We ran PET-OMat-S (machine-learned potential) on a Si atom occupying an Au lattice site (Si_Au) in delta-SnAu (P63/mmc) (1 in 16) and found that its ΔE_sub is 1.18 eV.
When a Zn atom occupying a Mg lattice site (Zn_Mg) in In8Mg (I4/mmm) (1 in 4) is calculated with PBEsol, the ΔE_sub is 0.60 eV.
We ran PBEsol on a Zn atom occupying an Al lattice site (Zn_Al) in AlTi2 (I4/mmm) (1 in 9) and found that its ΔE_sub is 0.25 eV.
When Ag substituting for Hg in CuHgF5 (C2/m) (1 in 4) is calculated with PBEsol, the ΔE_sub is 0.72 eV.
We ran r2SCAN on a Sn atom occupying an As lattice site (Sn_As) in Sr4As2Te (I41/amd) (1 in 8) (remark: doubtful) and found that its ΔE_sub is 2.71 eV.
We ran PBEsol on a Ni atom occupying a Pd lattice site (Ni_Pd) in InAgPdRh (F-43m) (1 in 8) and found that its ΔE_sub is 0.84 eV.
We ran BLYP on a Hf atom occupying a Ta lattice site (Hf_Ta) (site 3 of 3) in VTiTa3C5 (R3m) (1 in 12) (remark: doubtful: it includes the strain energy of another functional's geometry) and found that its ΔE_sub is -0.80 eV.
We ran PBEsol on a Ga atom occupying an In lattice site (Ga_In) (next to 4 P) in Al3In3P5Sb (Pm) (1 in 6) and found that its ΔE_sub is -0.22 eV.
We ran r2SCAN+SOC on Pb substituting for Al in L12 TiAl3 (Pm-3m) (1 in 24) (remark: doubtful) and found that its ΔE_sub is 2.18 eV.
We ran AM05 on Se substituting for Ag (5-fold site) in Ag6SiSO8 (I41/amd) (1 in 12) (remark: doubtful: it includes the strain energy of another functional's geometry) and found that its ΔE_sub is 0.42 eV.
When Cl substituting for S in NiAs-type NbS (P63/mmc) (1 in 18) is calculated with rev-vdW-DF2 (remark: doubtful: it includes the strain energy of another functional's geometry), the ΔE_sub is 1.95 eV.
When a Te atom occupying a Sb lattice site (Te_Sb) in Ga5As3Sb2 (Cm) (1 in 6) is calculated with r2SCAN (remark: doubtful), the ΔE_sub is 0.48 eV.
When C substituting for B in Mg2Ir5B2Ge (P4/mbm) (1 in 8) is calculated with PBEsol, the ΔE_sub is 2.52 eV.
We ran r2SCAN on an In atom occupying a Zn lattice site (In_Zn) in ZnAu2Mg4 (R-3m) (1 in 7) and found that its ΔE_sub is 0.17 eV.
We ran PBEsol on a Cl atom occupying a S lattice site (Cl_S) (site 2 of 2) in Cd2SSe (Pmm2) (1 in 6) and found that its ΔE_sub is 0.48 eV.
We ran r2SCAN+SOC on Ir substituting for Si in B20 NiSi (P213) (1 in 16) and found that its ΔE_sub is -1.49 eV.
We ran rVV10 on an I atom occupying a Se lattice site (I_Se) (next to 1 Sn and 2 V) in SnVS2Se2 (Cm) (1 in 12) and found that its ΔE_sub is -1.02 eV.
When a Sb atom occupying an As lattice site (Sb_As) (site 6 of 8) in Al3InB4As8 (Cm) (1 in 24) is calculated with r2SCAN, the ΔE_sub is 0.18 eV.
We ran SevenNet-l3i5 (machine-learned potential) on Cl substituting for C in AgBC4N4 (P-43m) (1 in 12) and found that its ΔE_sub is 2.69 eV.
When Ge substituting for Sn in Ni2SnAs (Pmmn) (1 in 8) is calculated with r2SCAN, the ΔE_sub is 0.19 eV.
We ran PET-OMat-S (machine-learned potential) on In substituting for Al in LaAlGe (P63/mmc) (1 in 12) and found that its ΔE_sub is 0.48 eV.
When an In atom occupying a Zr lattice site (In_Zr) in ZrSi2 (C2/c) (1 in 10) is calculated with OFR2 (remark: doubtful: it includes the strain energy of another functional's geometry), the ΔE_sub is 4.91 eV.
We ran r2SCAN on a Ti atom occupying an Y lattice site (Ti_Y) (site 2 of 3) in InSc2Y3N6 (Cm) (1 in 6) and found that its ΔE_sub is 0.75 eV.
We ran HSE06 on a Pb atom occupying a Pt lattice site (Pb_Pt) in L12 Cu3Pt (1 in 8) and found that its ΔE_sub is 0.89 eV.
When a Pb atom occupying an Ag lattice site (Pb_Ag) (next to 5 Ag and 5 Sc) in Ag3AuSc2 (P4mm) (1 in 12) is calculated with r2SCAN-L (remark: doubtful: it includes the strain energy of another functional's geometry), the ΔE_sub is 0.32 eV.
When a P atom occupying a S lattice site (P_S) in Mg2OS (Pmmn) (1 in 8) is calculated with r2SCAN+D3(BJ)-ATM, the ΔE_sub is 3.48 eV.
When a K atom occupying a Sr lattice site (K_Sr) in Zn3CuSr (C2/c) (1 in 6) is calculated with PBEsol, the ΔE_sub is 1.63 eV.
We ran HSE06 on a Ta atom occupying a Zr lattice site (Ta_Zr) (site 4 of 4) in Zr4Sr4O11 (P1) (1 in 8) (remark: doubtful: it includes the strain energy of another functional's geometry) and found that its ΔE_sub is 2.99 eV.
When Sb substituting for Te (7-fold site) in KNaPtTe2 (Cmc21) (1 in 12) is calculated with r2SCAN+D3(BJ)-ATM (remark: doubtful: it includes the strain energy of another functional's geometry), the ΔE_sub is 1.27 eV.
When S substituting for O in Rb3WO3F3 (R3) (1 in 9) is calculated with optB88-vdW (remark: doubtful: it includes the strain energy of another functional's geometry), the ΔE_sub is 2.62 eV.
We ran PBEsol on a vanadium atom occupying a Ti lattice site (next to 2 As and 10 Ti) in Ti3As (I-4) (1 in 24) and found that its ΔE_sub is 0.45 eV.
We ran r2SCAN+D3(BJ) on a Te atom occupying a S lattice site (Te_S) (site 4 of 6) in Sn4ZrS6Se4 (P3m1) (1 in 18) and found that its ΔE_sub is 0.83 eV.